First-principles data

Formula & Case & Theory & Remark & Result & measured \\
\hline
Ga in contact with Si(111) & - & r2SCAN with HSE06 band edges & - & n-type barrier height 0.79 eV; p-type barrier height 0.33 eV & Ga on Si: Schottky barrier for electrons 0.72 eV (C-V) \\
C in place of P at the interface of TiN(001) on InP(001) & 1.43×10¹⁴ per cm² & r2SCAN & the Fermi level reaches a band edge; an idealized interface; this method failed its lab check on Si and Ge & n-type Schottky barrier Φ$_{Bn}$ 0.92 eV; p-type Schottky barrier height 0.11 eV & - \\